Computed values

NbVAs2 in Pnma
functional: r2SCAN
(ρλ)_max (worst transport axis): 238 ×10⁻¹⁶ Ω m²

Fe<sub>3</sub>Mg<sub>2</sub>Sb in #166
functional: r2SCAN
(ρλ)_max (worst transport axis): 20.6 ×10⁻¹⁶ Ω m²

Ga<sub>2</sub>InRuSc<sub>4</sub> in #166
functional: r2SCAN
(ρλ)_max (worst transport axis): 23.1 ×10⁻¹⁶ Ω m²

Cu<sub>5</sub>SnTh in #62
functional: r2SCAN
(ρλ)_max (worst transport axis): 59.8 ×10⁻¹⁶ Ω m²